r2SCAN meta-GGA gives NiRh4Zn in C2/m a magnetisation of 0.32 T and a spin polarisation at Fermi level of 27 %.
r2SCAN meta-GGA predicts that Sc5Si2Bi in I4/mcm has a magnetisation of 0.14 T and a spin polarisation at Fermi level of 55 %.